DFT results

Within PBEsol, Zr10Al3P3 [P-62m] is found to have a density of states within about 0.4 eV of the Fermi level of 0.584 states/eV per atom.

HfSn3Se8 [Pm-3m] was studied in PBEsol, where its density of states within about 0.4 eV of the Fermi level equals 0.732 states/eV per atom.

Sr3CuFe2O6 [P4/mmm] (ε_biax = +1.6% in the (001) plane) was studied in vdW-DF2, where its density of states within about 0.4 eV of the Fermi level equals 0.400 states/eV per atom, its spin polarisation near the Fermi level equals -61.94 % and its largest spin moment on one atom equals 2.931 μB.

Sr3HfNb2O9 [P4/mmm] was studied in r2SCAN, where its density of states within about 0.4 eV of the Fermi level equals 0.169 states/eV per atom.

Within LDA, Ta3NbS7Se [P3m1] (+3% biaxial strain in the (0001) plane) (remark: doubtful) is found to have a density of states within about 0.4 eV of the Fermi level of 0.688 states/eV per atom.

Within PBEsol, HfZr2Ta3N6 [Pmm2] (+1% biaxial (010) strain at constant perpendicular cell length) is found to have a density of states within about 0.4 eV of the Fermi level of 0.359 states/eV per atom.

Within PBEsol, WMoC [Pna21] is found to have a density of states within about 0.4 eV of the Fermi level of 0.521 states/eV per atom.

Al2InGa3N3Sb3 [P31m] was studied in r2SCAN, where its density of states within about 0.4 eV of the Fermi level equals 0.219 states/eV per atom.

Bi7AsSe4 [P3m1] was studied in PBE+D3(BJ), where its density of states within about 0.4 eV of the Fermi level equals 0.391 states/eV per atom.

InAu3O2 [Pmma] (+2.25% [001] uniaxial strain, lateral dimensions fixed) was studied in rev-vdW-DF2, where its density of states within about 0.4 eV of the Fermi level equals 0.187 states/eV per atom.

Within PBE, KAsO3 (potassium metaarsenate) [Fd-3m] (remark: doubtful) is found to have a density of states within about 0.4 eV of the Fermi level of 0.049 states/eV per atom.

ZnCdPbO3 [P4mm] (under 1.5 GPa) was studied in rev-vdW-DF2, where its density of states within about 0.4 eV of the Fermi level equals 0.074 states/eV per atom.

Pb3ZrNb2O9 [Cmmm] (ε_biax = +0.8% in the (001) plane) was studied in r2SCAN, where its density of states within about 0.4 eV of the Fermi level equals 0.317 states/eV per atom, its energy relative to the unstrained cell equals 2.099 meV/atom and its mean in-plane stress, positive in tension equals 2.876 GPa.

Within PBE, TaCr4C5 [R-3m] (alternating spin-up and spin-down (11-20) planes) is found to have a density of states within about 0.4 eV of the Fermi level of 0.726 states/eV per atom and a largest spin moment on one atom of 1.057 μB.

TiTaNbRu3 [Pmm2] (under 2 GPa) was studied in PBEsol, where its density of states within about 0.4 eV of the Fermi level equals 0.788 states/eV per atom.

Within LDA, VTi3O8 [C222] (keeping the NbTi3O8 lattice) (remark: doubtful) is found to have a density of states within about 0.4 eV of the Fermi level of 0.303 states/eV per atom and a spin polarisation near the Fermi level of 80.04 %.

Within TPSS, RuNiAl2 [P4mm] (+0.5% [001] uniaxial strain) is found to have a density of states within about 0.4 eV of the Fermi level of 0.452 states/eV per atom, an energy relative to the unstrained cell of 0.239 meV/atom and a uniaxial stress, positive in tension of 1.309 GPa.

Within r2SCAN, In3Al3N2As4 [P3m1] is found to have a density of states within about 0.4 eV of the Fermi level of 0.093 states/eV per atom.

Te2MoO9 [P4/mmm] was studied in revPBE, where its density of states within about 0.4 eV of the Fermi level equals 0.181 states/eV per atom.

AlB5P6 [Amm2] was studied in TPSS, where its density of states within about 0.4 eV of the Fermi level equals 0.058 states/eV per atom.

Within PBEsol, Sn4S5SeTe2 [Cm] (+4.5% biaxial strain in the (010) plane) (remark: doubtful: the average over energy may be far from the value at the Fermi level itself, and can even change the other way) is found to have a density of states within about 0.4 eV of the Fermi level of 0.176 states/eV per atom.

NbAs2 (niobium diarsenide) [Pa-3] was studied in PBEsol, where its density of states within about 0.4 eV of the Fermi level equals 1.171 states/eV per atom and its energy relative to the C2/m structure equals 776.8 meV/atom.

Nb3ZrO8 [Cmmm] was studied in PBEsol (remark: doubtful), where its density of states within about 0.4 eV of the Fermi level equals 0.819 states/eV per atom.

Mg10GeBi [C2] (ε_biax = +2.4% in the (001) plane) was studied in PBE, where its density of states within about 0.4 eV of the Fermi level equals 0.440 states/eV per atom and its mean in-plane stress, positive in tension equals 1.202 GPa.